Computed values

Zr8N3O2 [#12] by WC → DOS near EF (about ±0.4 eV) 0.531 states/eV per atom
Ta2V6Pd [#71] by GGA-PBEsol → DOS near EF (about ±0.4 eV) 1.016 states/eV per atom, formation energy referenced to the I4/mmm phases of Ta8Pd and V8Pd 16.62 meV/atom
SrNb5O8 [#83], neutral O vacancy defect (site 2 of 2), 28-atom simulation cell by HISS → DOS near EF (about ±0.4 eV) 0.128 states/eV per atom
HfZr2TaSe8 [#12] by r2SCAN+D3(BJ)-ATM → DOS near EF (about ±0.4 eV) 0.292 states/eV per atom
2H-NbSe2 [P63/mmc], I substituting for Se, 1 in 16 by r2SCAN+D3(BJ) (remark: doubtful: the cells may differ in a second way, such as a distortion that only some of them made, so their differences needn't come from the stated change) → DOS near EF (about ±0.4 eV) 0.565 states/eV per atom
TaIrCo [#194], Ta-site Nb, doped with 25% niobium by WC → DOS near EF (about ±0.4 eV) 0.693 states/eV per atom
Ga3AlN2As2 [#8], neutral As-on-Ga antisite defect (site 2 of 3), 32-atom simulation cell by GGA-PBEsol → DOS near EF (about ±0.4 eV) 0.125 states/eV per atom
Mo2CrRuN4 [#164], N-site Cl (next to 3 Mo and 3 Ru), 1 of 16 replaced by HISS → DOS near EF (about ±0.4 eV) 0.208 states/eV per atom, spin polarisation of the electronic states near the Fermi level -22.45 %, net spin magnetic moment per cell 5.694 μ_B, maximum local spin moment 2.961 μ_B
NbV2Ga2 [#127] by LDA → DOS near EF (about ±0.4 eV) 0.623 states/eV per atom
Zr3InC [#221], neutral In vacancy defect, 40-atom simulation cell by GGA-PBEsol → DOS near EF (about ±0.4 eV) 0.616 states/eV per atom
ScNi6P4 [#187] by HSE → DOS near EF (about ±0.4 eV) 0.294 states/eV per atom
HfTe3 [#2] by rVV10 → DOS near EF (about ±0.4 eV) 0.354 states/eV per atom
YSc2GaN [#123], neutral O interstitial defect, 30-atom simulation cell by rMS-RPBEl → DOS near EF (about ±0.4 eV) 0.423 states/eV per atom
Sr3Ca2Al5Sn [#187] by PBEsol+D3(BJ) → DOS near EF (about ±0.4 eV) 0.427 states/eV per atom
ZrCoSi [#129], Si-site Al, 1 of 8 replaced by HSE → DOS near EF (about ±0.4 eV) 0.462 states/eV per atom
RuCoCuAl [#216] by AM05 → DOS near EF (about ±0.4 eV) 1.146 states/eV per atom, spin polarisation of the electronic states near the Fermi level -33.87 %, maximum local spin moment 0.993 μ_B